Relaxed structures from a DFT study of interstitial Fe in InAlP2 (P-4m2)

They can include metastable forms and reference structures, such as a clean host or a free molecule. Learned potentials proposed many of the starting structures, and made any amorphous part.

A periodic cell (Al12FeIn12P24, charge +2, atomic moments summing to 3.6 μB), relaxed in r2SCAN with forces of up to 0.26 eV/Å left:
49
Lattice="-4.0164 -8.0328 -5.6938 4.0164 -8.0328 5.6938 -8.0328 4.0164 5.6938" pbc="T T T"
Al -6.039 -6.037 -2.859
Al -2.023 -10.032 -2.843
Al -2.01 -6.032 -2.76
P -2.04 -12.05 -1.576
P -6.009 -8.029 -1.573
P -5.97 -4.029 -1.584
P -2.012 -8.046 -1.537
P -2.001 -4.017 -1.534
In -0.097 -11.927 -0.008
In -4.024 -8.034 0.007
In -0.002 -8.016 0.012
In -7.917 -4.152 -0.009
In -3.999 -4.032 0.028
In -0.083 -0.131 -0.01
P 0.063 -14.063 1.491
P -4.004 -10.042 1.548
P -8.086 -2.014 1.494
P -4.019 -2.007 1.539
P -0.007 -10.009 1.582
P -8.035 -6.078 1.58
P -4.018 -6.042 1.568
P -0.001 -6.024 1.558
P -0.016 -2.046 1.575
Al -6.014 -10.034 2.783
Al -6.016 -6.013 2.846
Al -2.004 -6.012 2.845
Al -5.997 -2.01 2.844
Al 1.997 -10.053 2.866
Al -2.021 -10.033 2.856
Al -2.029 -2.017 2.861
P -1.985 -8.022 4.131
P 1.986 -8.029 4.126
P -6.048 -4.015 4.135
P -2.026 -4.019 4.141
P -6.035 -0.001 4.127
P -6.011 -12.001 4.181
P -6.02 -8.08 4.186
Fe -6.01 -10.037 5.705
In 0 -8.028 5.707
In -3.915 -7.899 5.705
In -4.026 -3.987 5.68
In -0.023 -4.003 5.683
In -8.021 -0.02 5.702
In -4.008 -0.018 5.663
P 0.003 -6.004 7.236
P -4.018 -1.999 7.243
P -4.019 -5.966 7.285
Al -1.99 -6.031 8.538
Al -6.024 -2.006 8.526

A periodic cell (Al12FeIn12P24, charge +4, atomic moments summing to 3.6 μB), relaxed in r2SCAN with forces of up to 0.14 eV/Å left:
49
Lattice="-4.0164 -8.0328 -5.6938 4.0164 -8.0328 5.6938 -8.0328 4.0164 5.6938" pbc="T T T"
Fe -4.034 -8.033 -2.838
Al -6.11 -5.953 -2.839
P -6.002 -8.05 -1.562
P -2.055 -8.027 -1.563
P -2.048 -12.083 -1.54
P -6.037 -4.013 -1.515
P -2.027 -3.979 -1.53
In -8.041 -4.005 0.016
In -4.03 -4.027 0.006
In 0.045 -8.035 0.083
In -4.029 -8.046 0.176
P -0.008 -14.096 1.589
P -4.029 -10.099 1.594
P -0.033 -10.071 1.575
P -8.017 -6.015 1.563
P -4.035 -5.995 1.605
P -0.035 -5.994 1.568
P -8.021 -1.996 1.564
P -4.044 -2.014 1.562
P -0.012 -1.973 1.582
Al 1.987 -6.027 2.831
Al -2.025 -10.056 2.876
Al -6.041 -10.049 2.863
Al -9.985 -6.099 2.857
Al -6.042 -6.033 2.889
Al -2.027 -6.043 2.877
Al -2.089 -2.105 2.857
Al -6.033 -2.02 2.869
Al -9.976 -1.92 2.856
P -5.993 -12.057 4.134
P -2.03 -8.05 4.146
P 1.947 -8.032 4.11
P -5.992 0.01 4.13
P -6.024 -8.053 4.154
P -2.046 -4.051 4.174
P -6.069 -4.021 4.157
In -8.05 -7.948 5.618
In -8.02 -0.074 5.619
In -0.03 -8.051 5.676
In -4.019 -8.022 5.691
In -4.058 -4.033 5.698
In -0.034 -4.031 5.685
In -4.09 -0.019 5.767
P -0.024 -6.044 7.236
P -4.029 -6.029 7.265
P -4.023 -2.034 7.269
Al -6.034 -6.021 8.526
Al -2.017 -6.021 8.533
In -4.041 -4.01 11.208

A periodic cell (Al12FeIn12P24, atomic moments summing to 2 μB), relaxed in r2SCAN:
49
Lattice="-4.0164 -8.0328 -5.6938 4.0164 -8.0328 5.6938 -8.0328 4.0164 5.6938" pbc="T T T"
Fe -3.537 -8.038 -3.231
Al -6.053 -5.988 -2.85
P -1.991 -12.033 -1.586
P -5.963 -8.034 -1.589
P -2.002 -4.033 -1.575
P -2.004 -8.029 -1.483
P -6.029 -4.006 -1.538
In -3.986 -12.042 -0.025
In -7.988 -8.033 -0.014
In -8.037 -4.009 0.016
In -3.998 -4.02 -0.018
In -3.997 -8.024 0.068
P 0.003 -10.058 1.538
P -8.001 -6.027 1.541
P 0.009 -6.006 1.538
P -8.018 -1.997 1.546
P -4.02 -2.012 1.536
P -0.043 -13.991 1.568
P -4.005 -10.058 1.553
P -4.005 -5.998 1.569
P -0.045 -2.087 1.573
Al -6.01 -10.048 2.828
Al -1.996 -10.05 2.843
Al -10.012 -5.998 2.805
Al -6.008 -6.021 2.844
Al -1.989 -6.02 2.845
Al -10.022 -2.03 2.809
Al -6.013 -2.008 2.83
Al -2.035 -2.05 2.844
P -5.981 -12.06 4.091
P -5.987 -8.041 4.118
P -1.978 -8.035 4.124
P 2.018 -8.035 4.106
P -6.007 -4.013 4.129
P -5.978 0.003 4.112
P -2.009 -4.03 4.158
In -8.007 -8.024 5.635
In -8.002 -0.011 5.629
In -3.983 -8.034 5.679
In 0.033 -8.039 5.682
In -7.976 -4.016 5.708
In -4.011 -4.026 5.702
P -4.017 -6.035 7.239
P 0 -6.024 7.215
P -4.002 -2.007 7.235
Al -6.024 -6.044 8.527
Al -1.997 -6.032 8.502
Al -6.014 -1.994 8.522
In -3.969 -4.027 11.289

A periodic cell (Al12FeIn12P24, charge -2), relaxed in r2SCAN with forces of up to 0.14 eV/Å left:
49
Lattice="-4.0164 -8.0328 -5.6938 4.0164 -8.0328 5.6938 -8.0328 4.0164 5.6938" pbc="T T T"
Fe -4.001 -8 -2.856
Al -5.97 -6.071 -2.858
Al -2.072 -9.98 -2.841
Al -2.064 -6.093 -2.85
P -2.039 -12.017 -1.568
P -6.048 -8.042 -1.585
P -2.016 -4.06 -1.569
P -6.026 -4.048 -1.564
P -1.951 -8.043 -1.547
In -4.011 -8.017 -0.052
In -7.977 -8.012 0.039
In -8.021 -4.018 0.004
In -4.013 -4.013 -0.017
In -0.011 0.001 0.015
In -0.024 -8.028 0.066
P 0.003 -14.034 1.538
P -4.017 -10.025 1.533
P -4.024 -6.024 1.537
P -4.002 -2.015 1.545
P 0.01 -10.091 1.559
P -8.062 -6.001 1.583
P 0.002 -5.973 1.57
P -8.05 -2.017 1.566
P -0.008 -2.034 1.553
Al -6.016 -10.05 2.849
Al -2.009 -10.068 2.84
Al -6.032 -6.002 2.837
Al -2.019 -6.006 2.843
Al -6.017 -2.016 2.829
Al -1.969 -1.968 2.831
Al 2.006 -10.075 2.859
Al 1.996 -6.013 2.872
P -6.005 -8.024 4.125
P -2.009 -8.038 4.123
P 2.004 -8.048 4.13
P -2.015 -3.997 4.137
P -5.97 -0.017 4.138
P -6.024 -12.061 4.152
P -6.05 -4.009 4.158
In -8.044 -8.067 5.645
In -8.02 0.034 5.647
In -4.01 -8.048 5.703
In -0.001 -8.038 5.694
In -4.017 -4.013 5.688
In -0.012 -4.02 5.696
P 0.025 -6.032 7.243
P -4.008 -6.027 7.255
P -4.022 -2.017 7.268
Al -1.981 -6.037 8.542

A periodic cell (Al12FeIn12P24, charge -1, atomic moments summing to 1.6 μB), relaxed in r2SCAN with forces of up to 0.11 eV/Å left:
49
Lattice="-4.0164 -8.0328 -5.6938 4.0164 -8.0328 5.6938 -8.0328 4.0164 5.6938" pbc="T T T"
Fe -3.566 -8.039 -3.219
Al -6.039 -6 -2.849
P -1.992 -12.033 -1.592
P -5.947 -8.033 -1.581
P -2.001 -4.034 -1.583
P -2.022 -8.029 -1.531
P -6.022 -4.008 -1.534
In -3.983 -12.047 -0.027
In -7.985 -8.028 -0.023
In 0.005 -8.029 0.01
In -8.033 -4.01 0.013
In -3.987 -4.01 -0.016
In -3.979 -8.016 0.073
P -0.003 -10.067 1.532
P -7.993 -6.027 1.539
P 0.006 -5.997 1.539
P -8.014 -1.998 1.542
P -4.01 -2.008 1.547
P -0.041 -13.99 1.585
P -3.999 -10.065 1.554
P -3.997 -5.983 1.578
P -0.035 -2.098 1.595
Al -6.003 -10.055 2.827
Al -1.992 -10.057 2.847
Al -10.017 -6 2.786
Al -6.005 -6.014 2.846
Al -10.032 -2.032 2.789
Al -6.013 -2.01 2.829
Al -2.015 -2.037 2.847
Al -1.984 -6.009 2.851
P -5.984 -12.063 4.097
P -5.987 -8.043 4.113
P -1.972 -8.034 4.119
P 2.021 -8.037 4.101
P -6.024 -4.011 4.139
P -5.982 0.003 4.107
P -2.013 -4.025 4.167
In -8.011 -8.044 5.638
In -8.006 0.002 5.632
In -3.98 -8.038 5.673
In 0.041 -8.042 5.683
In -4.021 -4.023 5.703
P -4.019 -6.039 7.237
P 0.006 -6.028 7.218
P -3.998 -2.002 7.235
Al -6.033 -6.048 8.523
Al -1.995 -6.029 8.499
Al -6.017 -1.991 8.518
In -3.978 -4.033 11.321

A periodic cell (Al12FeIn12P24, charge +1, atomic moments summing to 2.8 μB), relaxed in r2SCAN with forces of up to 0.11 eV/Å left:
49
Lattice="-4.0164 -8.0328 -5.6938 4.0164 -8.0328 5.6938 -8.0328 4.0164 5.6938" pbc="T T T"
Fe -3.967 -8.059 -3.214
Al -6.021 -5.983 -2.838
P -2.01 -12.064 -1.573
P -5.947 -8.035 -1.577
P -2.03 -8.029 -1.577
P -1.991 -3.995 -1.563
P -5.999 -4.006 -1.529
In -4 -12.05 -0.005
In -7.999 -8.039 0.01
In -8.007 -4.007 0.01
In -3.981 -4.017 0.003
In -3.987 -8.029 0.093
P 0.007 -10.063 1.524
P -8.003 -6.021 1.544
P 0.002 -5.997 1.528
P -8.001 -1.997 1.545
P -3.994 -2.009 1.542
P 0.032 -13.964 1.565
P -3.985 -10.066 1.563
P -3.995 -5.998 1.573
P -0.007 -2.112 1.566
Al -5.998 -10.046 2.833
Al -9.999 -6.054 2.838
Al -9.984 -1.958 2.837
Al -5.995 -2.017 2.833
Al -1.978 -10.053 2.851
Al -6.005 -6.015 2.85
Al -1.987 -6.019 2.854
Al -2.028 -2.069 2.859
P -5.969 -12.058 4.113
P -5.976 -8.038 4.111
P -1.974 -8.037 4.124
P 1.991 -8.031 4.084
P -6.027 -4.013 4.138
P -5.949 0.001 4.103
P -2.009 -4.036 4.17
In -8.007 -8.001 5.595
In -7.977 -0.035 5.593
In -3.978 -8.031 5.677
In 0.023 -8.036 5.687
In -8.011 -4.011 5.711
In -4.023 -4.028 5.698
P -3.991 -6.034 7.236
P 0.038 -6.027 7.227
P -3.989 -2.015 7.238
Al -6.006 -6.032 8.499
Al -1.972 -6.027 8.507
Al -6.014 -1.999 8.499
In -4.004 -4.01 11.236

A periodic cell (Al12FeIn12P24, charge +3, atomic moments summing to 4.2 μB), relaxed in r2SCAN:
49
Lattice="-4.0164 -8.0328 -5.6938 4.0164 -8.0328 5.6938 -8.0328 4.0164 5.6938" pbc="T T T"
Al -6.103 -5.944 -2.85
Fe -4.019 -8.034 -2.848
P -5.99 -8.037 -1.578
P -2.035 -8.033 -1.577
P -2.034 -12.083 -1.548
P -6.016 -4.003 -1.532
P -2.019 -3.986 -1.544
In -8.021 -4.001 0.009
In -4.017 -4.013 0.011
In -4.015 -8.034 0.173
P -7.998 -6.011 1.542
P -8.003 -1.997 1.539
P -4.034 -2.001 1.537
P 0.005 -14.09 1.574
P -4.015 -10.086 1.57
P -0.022 -10.071 1.566
P -4.022 -5.986 1.583
P -0.021 -5.996 1.562
P 0.001 -1.979 1.57
Al -6.025 -10.043 2.845
Al -9.961 -6.103 2.843
Al -2.089 -2.092 2.844
Al -9.951 -1.93 2.839
Al -2.019 -10.041 2.87
Al -6.025 -6.034 2.875
Al -2.021 -6.032 2.87
Al -6.019 -2.014 2.85
P -5.973 -12.052 4.118
P -6.001 -8.052 4.139
P -2.01 -8.037 4.134
P 1.961 -8.037 4.103
P -6.042 -4.017 4.136
P -5.979 0.018 4.112
P -2.027 -4.036 4.158
In -8.021 -7.959 5.612
In -8.003 -0.075 5.608
In -3.998 -8.018 5.692
In -0.018 -8.037 5.682
In -4.036 -4.031 5.701
In -0.023 -4.023 5.691
In -7.952 -4.019 5.765
In -4.08 -0.013 5.764
P -4.013 -6.026 7.242
P -0.01 -6.032 7.217
P -4.005 -2.028 7.245
Al -6.011 -6.024 8.51
Al -2.004 -6.012 8.511
Al -6.019 -2.014 8.515
In -4.016 -4.015 11.204

A periodic cell (Al12FeIn12P24, charge +2, atomic moments summing to 3.5 μB), relaxed in r2SCAN:
49
Lattice="-4.0164 -8.0328 -5.6938 4.0164 -8.0328 5.6938 -8.0328 4.0164 5.6938" pbc="T T T"
Fe -3.974 -7.995 -2.854
Al -6.036 -5.955 -2.827
P -1.999 -12.056 -1.554
P -5.975 -8.003 -1.543
P -1.978 -8.03 -1.543
P -5.972 -3.985 -1.529
P -1.975 -3.987 -1.541
In -3.993 -12.036 0.008
In -7.972 -3.999 0.022
In -3.97 -3.993 0.02
In -8.037 -8.037 0.076
In -3.977 -8.011 0.161
P 0.056 -14.044 1.555
P -3.974 -10.059 1.583
P 0.024 -10.043 1.567
P -7.977 -6.005 1.562
P -3.986 -5.97 1.595
P 0.019 -5.976 1.57
P -7.969 -1.991 1.555
P -3.992 -1.987 1.556
P 0.016 -1.982 1.56
Al -9.945 -1.944 2.842
Al -5.984 -10.03 2.863
Al -1.97 -10.019 2.877
Al -9.964 -6.052 2.856
Al -5.994 -6.014 2.885
Al -1.979 -5.999 2.88
Al -5.981 -2.001 2.86
Al -2.025 -2.039 2.855
P -5.936 -12.043 4.135
P -1.97 -8.011 4.145
P 2.002 -8.023 4.115
P -5.943 0.021 4.132
P -5.971 -8.032 4.153
P -6.002 -4.001 4.157
P -1.987 -4.001 4.17
In -8.002 -7.954 5.63
In -7.966 -0.032 5.633
In -3.963 -8.014 5.707
In 0.024 -8.021 5.701
In -3.994 -4.016 5.715
In -7.939 -3.989 5.766
P 0.041 -6.011 7.234
P -3.969 -6.017 7.259
P -3.971 -2.015 7.27
Al -5.976 -6.017 8.527
Al -1.955 -6.008 8.531
Al -5.989 -1.998 8.532
In -3.979 -4.004 11.236

A periodic cell (Al12FeIn12P24, atomic moments summing to 2 μB), relaxed in r2SCAN with forces of up to 0.14 eV/Å left:
49
Lattice="-4.0164 -8.0328 -5.6938 4.0164 -8.0328 5.6938 -8.0328 4.0164 5.6938" pbc="T T T"
Al -5.983 -6.001 -2.868
Al -2.02 -10.06 -2.843
P -2.002 -12.07 -1.555
P -5.962 -7.99 -1.595
P -6.017 -4.016 -1.558
P -1.975 -4.037 -1.559
P -2.027 -8.052 -1.55
In -4.015 -8.09 0.038
In -0.012 -8.064 -0.004
In -3.996 -4.101 -0.029
In -8.022 -4.05 -0.003
In 0.005 -4.042 0.047
In 0.002 -0.03 0.015
P 0.027 -14.064 1.532
P -8.022 -2.042 1.546
P -4.022 -2.043 1.464
P -4.019 -10.103 1.564
P 0.004 -10.063 1.551
P -8.042 -6.054 1.55
P -4.017 -6.058 1.563
P 0.011 -6.065 1.56
P -0.019 -2.024 1.575
Al -2.001 -10.056 2.841
Al -6.033 -6.06 2.844
Al -2.005 -6.047 2.842
Al -10.024 -2.028 2.841
Al -6.017 -10.074 2.871
Al -6.026 -2.068 2.864
Al -2.019 -2.051 2.89
Fe -4.03 -0.572 3.211
P -6.012 -8.058 4.134
P 2.03 -8.056 4.129
P -2.028 -8.048 4.117
P -6.043 -4.064 4.136
P -1.999 -4.062 4.148
P -6.094 0.024 4.09
P -6.021 -12.071 4.153
In 0 -8.067 5.623
In -4.01 -8.062 5.703
In -8.017 -8.045 5.68
In 0.01 -4.078 5.698
In -4.025 -4.018 5.661
In -4.013 -0.065 5.767
P -4.025 -6.029 7.213
P 0.006 -6.1 7.255
P -4.008 -2.065 7.281
Al -6.012 -6.047 8.53
Al -2.038 -6.011 8.521
Al -6.015 -2.032 8.551

A periodic cell (Al12FeIn12P24, charge -1, atomic moments summing to 1.6 μB), relaxed in r2SCAN with forces of up to 0.23 eV/Å left:
49
Lattice="-4.0164 -8.0328 -5.6938 4.0164 -8.0328 5.6938 -8.0328 4.0164 5.6938" pbc="T T T"
In -4.052 -7.979 -5.583
Al -2.043 -10.015 -2.83
Al -6.074 -5.971 -2.816
Al -2.048 -5.984 -2.831
P -6.066 -7.998 -1.564
P -2.07 -8.003 -1.571
P -2.047 -3.985 -1.555
P -2.017 -12.004 -1.544
P -6.076 -3.971 -1.539
In -8.054 -7.993 0.009
In -4.065 -8.007 0.002
In -8.07 -3.977 0.021
In -4.055 -3.968 -0.011
In -0.034 -3.968 0.01
P -4.095 -10.032 1.524
P -4.063 -5.984 1.525
P -0.095 -6.006 1.529
P -0.047 -13.974 1.593
P -0.045 -9.964 1.556
P -8.072 -5.99 1.57
P -8.066 -1.967 1.57
P -4.051 -1.971 1.552
P -0.035 -1.999 1.597
Al -2.087 -10.039 2.81
Al 1.981 -10.012 2.83
Al -6.045 -5.999 2.834
Al -2.07 -5.976 2.837
Al -6.077 -10.009 2.854
Al 1.968 -5.979 2.875
Al -6.056 -1.974 2.853
Al -2.054 -1.987 2.864
Fe 0.135 -7.571 3.25
P -2.042 -8.027 4.029
P -6.009 -7.997 4.142
P 2.139 -8.036 4.087
P -6.032 -3.989 4.13
P -2.058 -3.986 4.149
P -6.082 -11.997 4.192
P -6.051 0.031 4.157
In -8.066 -3.959 5.633
In -8.027 -7.975 5.69
In -3.965 -7.992 5.693
In -4.046 -3.969 5.721
In -0.033 -4.014 5.663
In 0.042 -7.948 5.776
P -4.03 -5.994 7.244
P -0.058 -5.948 7.308
P -4.067 -1.954 7.256
Al -2.065 -5.97 8.593

A periodic cell (Al12FeIn12P24, charge -1, atomic moments summing to 1.6 μB), relaxed in r2SCAN with forces of up to 0.31 eV/Å left:
49
Lattice="-4.0164 -8.0328 -5.6938 4.0164 -8.0328 5.6938 -8.0328 4.0164 5.6938" pbc="T T T"
Al -2.063 -10.012 -2.85
Al -6.101 -6.023 -2.826
Al -2.06 -5.992 -2.841
P -2.063 -12.023 -1.563
P -2.065 -8.011 -1.554
P -6.117 -3.988 -1.564
P -6.087 -8.035 -1.543
P -2.081 -3.994 -1.544
In -0.079 -12.02 0.032
In -4.084 -8.092 -0.006
In -0.045 -8.005 -0.006
In -4.094 -4.017 0.018
In -0.06 -4.001 0.004
In -8.09 -3.965 0.073
P -4.09 -6.056 1.536
P -4.079 -1.97 1.526
P -0.055 -1.986 1.548
P -0.056 -14.034 1.574
P -4.093 -10.012 1.647
P -0.068 -10 1.561
P -8.077 -5.999 1.573
P -0.069 -6.003 1.56
P -8.068 -1.939 1.587
Fe -4.32 -12.281 2.479
Al 1.957 -10.03 2.829
Al -2.089 -6.008 2.833
Al 1.958 -5.995 2.833
Al -2.079 -1.975 2.822
Al -2.07 -9.999 2.854
Al -6.103 -9.946 2.89
Al -6.069 -5.98 2.875
Al -6.061 -1.941 2.871
P -2.094 -7.996 4.134
P 2.002 -8.019 4.093
P -6.058 -3.962 4.148
P -2.088 -3.989 4.087
P -6.032 -11.94 4.161
P -6.107 -7.954 4.184
P -6.089 0.055 4.162
In -0.034 -8.062 5.577
In -0.079 -4.082 5.624
In -4.075 -7.981 5.714
In 3.979 -8.004 5.691
In -4.042 -3.974 5.714
In -4.077 0.04 5.698
P -0.037 -6.227 7.276
P -4.066 -5.983 7.261
P -4.068 -1.962 7.255
Al -2.041 -5.986 8.533

A periodic cell (Al12FeIn12P24, atomic moments summing to 2.1 μB), relaxed in r2SCAN with forces of up to 0.10 eV/Å left:
49
Lattice="-4.0164 -8.0328 -5.6938 4.0164 -8.0328 5.6938 -8.0328 4.0164 5.6938" pbc="T T T"
Fe -3.962 -7.984 -2.873
Al -6.005 -5.979 -2.843
P -5.984 -8.016 -1.556
P -1.985 -4.014 -1.562
P -1.983 -12.041 -1.549
P -1.964 -8.027 -1.542
P -5.989 -3.998 -1.527
In -3.983 -12.037 0.009
In -7.983 -8.021 0.042
In -7.99 -4.001 0.025
In -3.969 -3.993 0.011
In -3.973 -8.014 0.065
P 0.024 -13.996 1.552
P -3.972 -10.041 1.569
P 0.032 -10.035 1.559
P -7.986 -6.005 1.574
P -3.977 -5.99 1.572
P 0.031 -5.973 1.567
P -7.994 -1.997 1.572
P -3.973 -1.992 1.565
P 0.035 -2.017 1.569
Al -10.018 -2.008 2.838
Al -5.979 -10.036 2.862
Al -1.965 -10.033 2.866
Al -9.992 -6.029 2.853
Al -5.983 -6.004 2.866
Al -1.97 -5.995 2.869
Al -5.98 -1.999 2.858
Al -1.967 -1.992 2.859
P -5.962 -8.021 4.139
P -1.967 -8.016 4.144
P 2.033 -8.024 4.135
P -5.955 0.013 4.146
P -5.973 -12.044 4.154
P -5.993 -4.001 4.16
P -1.979 -3.993 4.163
In -7.998 -12.029 5.661
In -7.986 -7.994 5.654
In -3.967 -8.027 5.712
In 0.039 -8.026 5.705
In -7.988 -3.981 5.739
In -3.981 -4.006 5.714
In -7.995 0.017 5.651
P 0.033 -6.013 7.246
P -3.978 -6.017 7.262
P -3.974 -2.001 7.272
Al -5.991 -6.024 8.544
Al -1.964 -6.015 8.549
Al -5.993 -1.993 8.547

A periodic cell (Al12FeIn12P24, charge +1, atomic moments summing to 2.8 μB), relaxed in r2SCAN:
49
Lattice="-4.0164 -8.0328 -5.6938 4.0164 -8.0328 5.6938 -8.0328 4.0164 5.6938" pbc="T T T"
Fe -3.954 -7.998 -2.883
Al -6.011 -5.972 -2.84
P -1.981 -8.03 -1.552
P -1.988 -12.05 -1.548
P -5.978 -8.009 -1.532
P -5.984 -3.995 -1.529
P -1.982 -3.993 -1.541
In -3.989 -12.033 0.011
In -8.025 -8.037 0.043
In -7.983 -3.999 0.021
In -3.976 -3.996 0.017
In -4.005 -8.014 0.112
P 0.051 -13.989 1.566
P -3.973 -10.05 1.581
P 0.031 -10.036 1.559
P -7.979 -6.015 1.555
P -3.974 -5.981 1.584
P 0.032 -5.979 1.565
P -7.974 -1.991 1.558
P -3.983 -1.989 1.557
P 0.016 -2.024 1.574
Al -9.967 -1.946 2.834
Al -5.983 -10.035 2.866
Al -1.964 -10.027 2.87
Al -9.968 -6.049 2.851
Al -5.986 -6.009 2.87
Al -1.968 -5.995 2.873
Al -5.978 -2.002 2.857
Al -2.002 -2.03 2.855
P -5.964 -8.024 4.141
P -1.966 -8.012 4.143
P 2.028 -8.022 4.134
P -5.966 0.014 4.133
P -5.962 -12.045 4.152
P -5.993 -4.001 4.154
P -1.989 -3.999 4.174
In -7.994 -12.03 5.635
In -7.989 -7.977 5.638
In -7.982 -0.006 5.644
In -3.964 -8.015 5.706
In 0.034 -8.019 5.702
In -7.97 -3.985 5.742
In -3.994 -4.014 5.718
P 0.039 -6.009 7.243
P -3.974 -6.017 7.263
P -3.974 -2.006 7.267
Al -5.984 -6.016 8.538
Al -1.96 -6.01 8.542
Al -5.989 -1.998 8.543

A periodic cell (Al12FeIn12P24, charge +1, atomic moments summing to 2.8 μB), relaxed in r2SCAN with forces of up to 0.25 eV/Å left:
49
Lattice="-4.0164 -8.0328 -5.6938 4.0164 -8.0328 5.6938 -8.0328 4.0164 5.6938" pbc="T T T"
Al -6.011 -6.018 -2.864
P -6.023 -8.003 -1.554
P -1.971 -8.013 -1.563
P -6.044 -4.012 -1.58
P -1.98 -4.01 -1.559
P -2.019 -12.032 -1.538
In -4.017 -4.014 -0.083
In -0.002 -12.037 0.005
In -3.994 -8.037 -0.046
In -8.041 -4.014 -0.02
In -3.965 -12.044 0.085
In -0.02 -8.027 0.064
P 0.012 -14.045 1.548
P -8.047 -6.023 1.521
P -8.044 -1.999 1.512
P 0.031 -1.983 1.535
P -4.016 -9.998 1.561
P 0.009 -10.043 1.57
P -4.017 -6.006 1.556
P 0.021 -5.999 1.553
P -4.012 -2.025 1.565
Al -6.027 -10.032 2.845
Al -2.007 -10.03 2.843
Al -6.069 -6.053 2.824
Al -1.974 -6.053 2.833
Al -10.027 -1.994 2.832
Al -6.068 -1.974 2.819
Al -1.943 -1.947 2.832
Al -10.029 -6.015 2.852
Al 2.006 -6.006 2.871
Fe -3.895 -4.022 3.078
P -6.023 -12.043 4.114
P -6.042 -8.028 4.133
P -2.013 -8.033 4.14
P 2.028 -8.029 4.136
P -6.087 -4.015 4.1
P -1.912 -3.986 4.123
P -6.029 0.001 4.131
In -8.01 -12.025 5.683
In -4.032 -8.025 5.669
In 0.012 -8.024 5.657
In -8.019 0.02 5.699
In -4.022 0.002 5.675
In -4.065 -4.001 5.784
P -4.017 -6.04 7.241
P 0.001 -6.054 7.255
P -4.028 -1.975 7.258
Al -6.013 -6.02 8.546
Al -2.009 -6.025 8.538

A periodic cell (Al12FeIn12P24, charge +1, atomic moments summing to 2.8 μB), relaxed in r2SCAN with forces of up to 0.14 eV/Å left:
49
Lattice="-4.0164 -8.0328 -5.6938 4.0164 -8.0328 5.6938 -8.0328 4.0164 5.6938" pbc="T T T"
Al -6.069 -6.003 -2.846
Fe -3.911 -7.783 -2.671
P -6.048 -8.079 -1.576
P -2.012 -12.091 -1.524
P -1.933 -8.111 -1.514
P -6.037 -4.031 -1.529
P -2.002 -4.024 -1.502
In -8.026 -4.012 0.041
In -4.031 -4.022 0.016
In -8.035 -8.035 0.059
In -4.024 -8.037 0.099
In 0.066 -7.99 0.093
P -0.004 -13.983 1.55
P -4.018 -10.07 1.58
P -0.003 -10.03 1.598
P -8.011 -6.028 1.574
P -4.021 -6.013 1.583
P 0 -5.986 1.612
P -8.026 -2.009 1.585
P -4.043 -2.019 1.561
P 0.004 -1.956 1.615
Al -2.018 -10.055 2.882
Al 2.017 -10.064 2.882
Al -6.022 -10.048 2.874
Al -9.986 -6.088 2.887
Al -6.021 -6.025 2.886
Al -2.018 -6.04 2.885
Al 2.023 -6.049 2.875
Al -2.06 -2.064 2.857
Al -10.017 -1.983 2.871
Al -6.027 -2.015 2.883
P -6 -12.052 4.165
P 1.991 -8.05 4.16
P -5.998 -8.039 4.158
P -2.019 -8.048 4.161
P -6.018 -4.019 4.176
P -2.025 -4.04 4.167
P -6.001 0.002 4.171
In -4.007 -8.033 5.735
In -0.016 -8.044 5.713
In -8.013 -7.934 5.661
In -4.015 -4.036 5.732
In -0.014 -4.024 5.705
In -8.008 0.007 5.721
P -0.02 -6.032 7.249
P -4.016 -6.033 7.287
P -4.005 -2.022 7.273
Al -2.006 -6.029 8.568
In -4.012 -3.997 11.347

A periodic cell (Al12FeIn12P24, atomic moments summing to 2 μB), relaxed in r2SCAN with forces of up to 0.20 eV/Å left:
49
Lattice="-4.0164 -8.0328 -5.6938 4.0164 -8.0328 5.6938 -8.0328 4.0164 5.6938" pbc="T T T"
Al -6.042 -6.036 -2.894
Al -2.039 -6.012 -2.85
P -2.042 -12.043 -1.552
P -6.021 -8.049 -1.616
P -1.981 -8.012 -1.567
P -6.052 -4.039 -1.589
P -2.04 -4.015 -1.542
In -8.101 -4.054 -0.119
In -0.025 -12.053 -0.021
In -4.04 -8.062 -0.031
In -4.058 -4.028 -0.015
In -0.031 -8.023 0.07
P -0.011 -14.064 1.524
P -4.043 -10.064 1.524
P -4.035 -6.044 1.523
P -4.036 -2.019 1.527
P -0.003 -2.011 1.533
P -0.016 -10.065 1.55
P -8.046 -6.172 1.562
P -0.016 -5.994 1.56
P -8.05 -1.933 1.565
Fe -8.157 -4.046 2.446
Al -2.035 -10.065 2.819
Al 1.994 -10.061 2.84
Al -6.069 -10.049 2.783
Al -6.05 -6.077 2.801
Al -10.038 -6.04 2.807
Al -2.035 -6.026 2.825
Al 1.995 -6.006 2.839
Al -6.035 -1.994 2.818
Al -2.019 -2.03 2.804
P -6.088 -12.066 4.053
P -6.063 -8.067 4.108
P -2.014 -8.049 4.095
P 1.999 -8.035 4.108
P -6.12 -4.025 4.08
P -2.06 -4.024 4.115
P -6.057 0.004 4.103
In -4.042 -8.048 5.601
In -4.027 -0.026 5.591
In -0.011 -8.053 5.659
In -4.078 -4.04 5.667
In -0.044 -4.039 5.666
In -8.044 0.004 5.675
P -4.059 -6.065 7.198
P -0.025 -6.049 7.212
P -4.061 -2.003 7.19
Al -2.046 -6.049 8.475
In -4.028 -4.024 11.367
